1. Rb2CdZnP2 in P-6m2: r2SCAN+rVV10 mean atomic volume 27.7 A^3/atom